Simulation summary

formula & space group & case & functional & remark & formation energy [eV] \\
\hline
V4Cr3Ga & P4/mmm & neutral Cr vacancy (site 1 of 3), 32-atom cell, from the pure elements & r2SCAN+rVV10 & - & 2.75 \\
Pt$_2$Pd$_8$Bi & No. 2 & neutral platinum vacancy, 33-atom simulation cell, with respect to the elemental phases & r2SCAN & - & 1.38 \\
YGaO$_3$ & No. 15 & neutral gallium-on-yttrium antisite (site 1 of 2), 40-atom simulation cell, with respect to the elemental phases & MACE-MPA-0 (machine-learned potential) & - & 4.85 \\
Ni$_6$CuGe & No. 187 & neutral helium interstitial, 24-atom simulation cell, with respect to the elemental phases & PET-OMat-S (machine-learned potential) & - & 45.87 \\
MgAl$_4$O$_7$ & No. 15 & neutral aluminum self-interstitial, 48-atom simulation cell, with respect to the elemental phases & HSE06 & - & 5.00 \\
CrNi$_{14}$Ga & No. 123 & neutral nickel vacancy (site 1 of 5), 32-atom simulation cell, with respect to the elemental phases & r2SCAN & - & 1.48 \\
MnCo$_3$Al$_4$ & No. 123 & neutral manganese-on-cobalt antisite (site 1 of 2), 32-atom simulation cell, with respect to the elemental phases & PBEsol & - & 1.00 \\
Mg$_3$Ni$_4$P$_4$ & No. 12 & neutral magnesium vacancy (6-fold site), 33-atom simulation cell, with respect to the elemental phases & HSE06 & doubtful: it includes the strain energy of another functional's geometry & 1.51 \\
Sr2Ir3PtGa4 & P-4m2 & neutral Pt interstitial, 30-atom cell, from the pure elements & PBEsol & - & 1.49 \\
CsKPdH$_2$ & No. 107 & neutral potassium-on-cesium antisite, 25-atom simulation cell, with respect to the elemental phases & vdW-DF-C09 & - & 0.04 \\
Ag$_7$Al & No. 123 & neutral aluminum vacancy, 32-atom supercell, Ag-rich conditions & r2SCAN-L & doubtful: it includes the strain energy of another functional's geometry & 0.51 \\
Na4TiO4 & P-1 & neutral H interstitial, 36-atom cell, from the pure elements & PBEsol & - & 1.43 \\
Ga3Al3AsSb5 & Pm & neutral Ga vacancy (site 3 of 3), 24-atom cell, from the pure elements & HSE06 & doubtful: it includes the strain energy of another functional's geometry & 3.02 \\
EuB3O6 & C2/c & neutral B vacancy (4-fold site), 40-atom cell, from the pure elements & HSE06 & doubtful: it includes the strain energy of another functional's geometry & 12.12 \\
RaMn$_2$O$_3$ & No. 12 & neutral manganese vacancy, 36-atom simulation cell, with respect to the elemental phases & HSE06 & - & 2.25 \\
TiTaSn$_4$ & No. 140 & neutral tin-on-titanium antisite, 24-atom simulation cell, with respect to the elemental phases & r2SCAN & - & 1.22 \\
Pb$_2$SeTe & No. 25 & neutral selenium vacancy, 32-atom simulation cell, with respect to the elemental phases & HSE06 & doubtful: it includes the strain energy of another functional's geometry & 2.30 \\
NbPt$_{12}$Al$_3$ & No. 123 & neutral platinum vacancy (site 4 of 5), 32-atom simulation cell, with respect to the elemental phases & r2SCAN & - & 1.61 \\
TaCoSi & No. 62 & neutral cobalt-on-tantalum antisite, 24-atom simulation cell, with respect to the elemental phases & PBEsol & - & 2.09 \\
AgIn$_3$As$_2$Se$_2$ & No. 115 & neutral arsenic vacancy, 32-atom simulation cell, with respect to the elemental phases & MACE-MPA-0 (machine-learned potential) & - & 2.03 \\
Y$_5$S$_6$ & No. 12 & neutral yttrium vacancy (site 3 of 3), 33-atom supercell, S-rich conditions & r2SCAN & - & -3.11 \\
AuAg$_2$ & No. 139 & neutral silver-on-gold antisite, 27-atom supercell, Au-rich conditions & HSE06 & doubtful: it includes the strain energy of another functional's geometry & 0.13 \\
K$_2$Sc$_2$As$_2$O & No. 139 & neutral oxygen vacancy, 35-atom simulation cell, with respect to the elemental phases & SevenNet-l3i5 (machine-learned potential) & - & 5.33 \\
Ca$_3$MgO$_4$ & No. 47 & neutral magnesium self-interstitial, 32-atom simulation cell, with respect to the elemental phases & MS-B86bl & doubtful: it includes the strain energy of another functional's geometry & 5.87 \\